TlSe-type TlInS₂ (I4/mcm)
functional: DFT-r2SCAN
ρ_calc: 6.090 g/cc
mean nearest-neighbour (NN) spacing: 2.711 Å
lattice parameter a: 7.900 Å
cell length c: 6.699 Å
⟨d⟩ from the S site to its 2 NNs: 2.499 Å

α-Mg, under 0.5 GPa
functional: DFT-PBEsol
remark: doubtful
linear thermal expansion coefficient parallel to the c axis at 300 K: 25.89 10⁻⁶/K
experiment: Mg (P63/mmc) at ambient pressure: linear thermal expansion coefficient = 26 10⁻⁶/K (along c, 293 K)

NaI (Fm-3m)
functional: DFT (LDA)
longitudinal sound speed in the polycrystalline material: 2.945 km s⁻¹
shear sound speed (polycrystalline): 1.627 km s⁻¹
Debye temperature from elastic wave velocities: 172.4 K
experiment: longitudinal speed of sound = 2.72 km/s (298 K), transverse speed of sound = 1.518 km/s (NaCl structure, polycrystal, derived from elastic constants and density, VRH average), Debye temperature = 167 K (NaCl structure, 298 K, from elastic constants)

hexagonal WC (P6̄m2)
functional: DFT-PBEsol
lowest optical phonon frequency at Γ (imaginary shown as negative): 590.8 cm⁻¹
phonon-limited basal-plane resistivity at 300 K: 11.11 μΩ·cm
c-axis electron-phonon resistivity at 300 K: 11.21 μΩ·cm
electron-phonon mass enhancement parameter λ: 0.155
electron mean free path λ (300 K): 25.12 nm
experiment: resistivity = 19.2 μΩ cm (printed as conductivity), resistivity = 19 μΩ cm